DFT-HSE06 run on wurtzite AlP (P63mc), neutral P vacancy, 36-atom cell finished: calculated gap between filled and empty levels = 0.000 eV, largest spin moment on one atom = 0.137 μB
PBE0 run on ZrTiS2Se2 (P3m1), As substituting for Se (next to 3 Ti), 12.5% As finished: calculated gap between filled and empty levels = 0.000 eV